| Compound | Space group | Case | Theory | Remark | Vibrational energy ħω of He in the fixed host (lowest of three modes) [meV] | Vibrational energy ħω of He in the fixed host (middle of three modes) [meV] | Vibrational energy ħω of He in the fixed host (highest of three modes) [meV] |
|---|---|---|---|---|---|---|---|
| Al1 Ir1 | Pm$\bar{3}$m | He bound to the Ir vacancy, He coordinated by 8 Al and 6 Ir | r2SCAN | the real crystal is probably full of vacancies, unlike this ideal one | 67 | 67 | 67 |
| Co | P6$_3$/mmc | bound vacancy–helium pair, FM, He coordinated by 12 Co | RPBE | - | 47 | 47 | 50 |
| C1 Ti1 | Fm$\bar{3}$m | He bound to the Ti vacancy, 5 Ti and 14 C around the He atom, C of the host moved out of lattice position | r2SCAN | - | 28 | 32 | 49 |
| Si3 Ti5 | P6$_3$/mcm | He at an interstitial site (He$_\text{i}$), He at its preferred site, with 3 Ti in its coordination shell | r2SCAN | - | 39 | 62 | 62 |